Simulation summary

| formula | symmetry | method | result |
|---|---|---|---|
| Cd2Zn2S3Se | P3m1 | DFT (PBEsol) | a 3.978 angstrom; cell length c 13.27 angstrom |
| Hf2PtCu | P4/mmm, no. 123 | DFT (PBE) | ΔHf -0.56 eV/atom |